Simulation summary

At the harmonic transition-state theory on rev-vdW-DF2 level, adsorbed Si3H8 splitting into adsorbed SiH3SiH2 and adsorbed SiH3 on the Si-terminated (110) facet of Mo3Si, precovered with 3.0 CO nm⁻² (1.35 nm² surface supercell) (remark: this method missed its lab check on clean surfaces' barriers; an adsorbate has partly split) shows a log10(k_rev/s⁻¹) at 300 °C, per site at unit coverages of 0.3.